Calculated properties

Cd$_2$MgSe$_3$ in Cmc2$_1$ by r²SCAN+rVV10 => ΔH$_f$ -0.97 eV atom⁻¹
B2 CdSc by r2SCAN meta-GGA => ΔH$_f$ -0.33 eV atom⁻¹
Sc$_5$Te$_4$ in I4/m by r2SCAN meta-GGA => ΔH$_f$ -1.15 eV atom⁻¹
Mg$_2$Sc$_6$N in Fm-3m by r2SCAN meta-GGA => ΔH$_f$ -0.48 eV atom⁻¹
Fe$_3$Li$_2$SbO$_8$ in P6$_3$mc by r²SCAN+U => ΔH$_f$ -1.85 eV atom⁻¹
Sn$_2$Li$_2$Se$_3$ in P2$_1$/c by r²SCAN+rVV10 => ΔH$_f$ -0.80 eV atom⁻¹
AuSi in Cmcm by r2SCAN meta-GGA => ΔH$_f$ -0.01 eV atom⁻¹
ordered CuGaTe$_{1.5}$S$_{0.5}$ in C2 by r2SCAN meta-GGA => ΔH$_f$ -0.41 eV atom⁻¹
Ga$_7$AgBa$_2$ in P-4m2 by r2SCAN meta-GGA => ΔH$_f$ -0.46 eV atom⁻¹
Li2Cu3Zn in R-3m by r2SCAN meta-GGA => ΔH$_f$ -0.11 eV atom⁻¹
Zr$_2$Lu$_2$O$_7$ in P-1, non-spin-polarized by r²SCAN+rVV10 => ΔH$_f$ -3.76 eV atom⁻¹
Ga$_7$Ni$_4$La$_3$ in C2/m by r²SCAN+rVV10 => ΔH$_f$ -0.57 eV atom⁻¹